{"formula": "amorphous In-Zn-O with In:Zn = 1:1", "case": "O atom (bonded to 1 In and 3 Zn; 3.59 Å from the defect) at interstitial H (charge +1; as a hydroxyl; nearest metals Zn at 2.5 Å, Zn at 2.5 Å, In at 2.7 Å, In at 3.0 Å and In at 3.0 Å)", "xc": "r²SCAN", "remark": "such values missed their lab check; a learned potential made the glass", "C_Q (e²qQ/h) of ¹⁷O [MHz]": 2.26, "quadrupolar asymmetry parameter ηQ": 0.45}